First-principles data

crystal	symmetry	case	method	remark	result
YCu3P2	P-3m1	(11-20) surface, 3.9 Å film	DFT (PBEsol)	-	ionization potential 4.30 eV
Ba4GeBr4	C2/m, No. 12	neutral barium vacancy (next to 4 Br and 2 Ge), 27-atom cell, from the pure elements	DFT (PBEsol)	-	ΔE_f 2.66 eV
Sc2RuIrZn2	Pm, No. 6	-	PBEsol+DMFT	-	maximum PM-phase persistent d-shell moment 0.067 Bohr magnetons; largest instantaneous d-shell magnetic moment 1.420 Bohr magnetons; quasiparticle mass enhancement 1.053
ErTiGe	-	slab model of the (001) surface, about 8 Å thick, with La for the outermost Er	PBEsol+U+SOC	-	WF 2.43 eV
K2AgCoH6	P-3m1, No. 164	(11-20) surface plane, 11.2 Å film	HISS	-	calculated direct gap E_g,dir 3.660 eV
La2NiAgZn	P2_1/m, No. 11	(0 1 0) surface plane, 9.0 Å film	HSE06 hybrid DFT	doubtful: it includes the strain energy of another functional's geometry	surface energy per unit area 0.94 J/m²
MgC2 (magnesium acetylide)	P4_2/mnm, No. 136	bismuth replacing magnesium, 1 in 16	MACE-MPA-0 (machine-learned potential)	doubtful: the cell isn't fully relaxed	ΔE_sub 3.80 eV
rock-salt ZrC	Fm-3m	Sb substituting for Zr, 1 in 16	r2SCAN meta-GGA	-	electronic density of states near the Fermi level (within about 0.4 eV) 0.172 states/eV per atom